Al7Ag [R-3m], neutral vacancy on the Al sublattice (site 2 of 4), 32-atom simulation cell, Ag-rich chemical potentials by LDA (remark: doubtful: it includes the strain energy of another functional's geometry) → E_form 0.84 eV
VZrSb, film, in (100) orientation,, roughly 8 angstroms thick, using the ordered phase's crystallographic axes, outermost antimony atoms replaced by arsenic by r²SCAN (remark: doubtful) → electron spin polarization in an energy window around EF 8.13 %, largest single-site spin moment (m_max) 2.548 μB
In2Ni9Sc [C2/m], Pb substituting for In, 1 out of 6 by HSEsol (remark: doubtful: the cell isn't fully relaxed) → DOS near EF (about ±0.4 eV) 0.340 states/eV per atom, electron spin polarization in an energy window around EF -16.68 %, net magnetic moment of the simulation cell (spin only) 17.04 μB, largest single-site spin moment (m_max) 0.843 μB
GaPtCoSc [F-43m], (110)-oriented surface, 8.7 Å thick film by r²SCAN → net magnetic moment μ 0.28 μB per atom
K2NiF4-type SnBa2O4, C substituting for O (next to 1 Sn), C doping level: 25% by r²SCAN → computed largest spacing between adjacent energy levels near the Fermi level 0.608 eV, computed gap between the highest occupied and lowest unoccupied levels 0.608 eV
Al4Ir5Hf [P4/mmm], (110)-oriented surface, 4.2 Å thick film by r²SCAN → specific surface energy 2.41 J/m2
moissanite-6H (SiC), Ir substituting for Si (site 2 of 3), 1 out of 24 by r²SCAN → a-axis lattice constant 3.091 angstrom, cell parameter along the c axis 15.17 angstrom, average distance from the dopant site to its 4 nearest neighbors 2.002 angstrom, change in average atomic volume 1.262 %
Ge9Si2C [P3m1] by N12 → DOS near EF (about ±0.4 eV) 0.096 states/eV per atom